First-principles data

Formula	Space group	System	Method	Result
tetragonal HfNbC<sub>2</sub>	P4/mmm	-	DFT (PBEsol)	shear modulus (VRH average) 210.9 GPa; E<sub>VRH</sub> 508.4 GPa; highest zone-center phonon frequency of the computed cell 634.8 1/cm; isotropic Poisson ratio (VRH) 0.205; polycrystalline longitudinal elastic wave velocity v<sub>l</sub> 7.324 km/s; polycrystalline shear wave velocity 4.460 km/s
tetragonal Al<sub>2</sub>GaP<sub>2</sub>As	I-4m2	-	PET-OMAD-S (machine-learned potential)	shear modulus (VRH average) 40.56 GPa; E<sub>VRH</sub> 103.3 GPa; C<sub>11</sub> 140.1 GPa; C<sub>12</sub> 31.27 GPa; C<sub>13</sub> 57.66 GPa; C<sub>33</sub> 112.4 GPa
zircon-type LuVO4	I41/amd	at 6 GPa	PET-OMAD-S (machine-learned potential)	shear modulus (VRH average) 50.76 GPa; E<sub>VRH</sub> 138.6 GPa; C<sub>11</sub> 285.8 GPa; C<sub>12</sub> 117.2 GPa; C<sub>13</sub> 105.2 GPa; C<sub>33</sub> 309.8 GPa
ilmenite magnesium titanate	-	-	DFT (PBEsol)	shear modulus (VRH average) 89.96 GPa; E<sub>VRH</sub> 230.5 GPa; C<sub>11</sub> 331.6 GPa; C<sub>12</sub> 144.8 GPa; C<sub>13</sub> 93.59 GPa